Computed values

We ran MACE-MPA-0 (machine-learned potential) on Pd2AlSn (P21/c) (superlattice with 2/2 periodicity) and found that its formation enthalpy is -0.64 eV per atom.
When Fe2MnPt (P-6m2) is calculated with r2SCAN meta-GGA, the formation enthalpy is -0.04 eV per atom.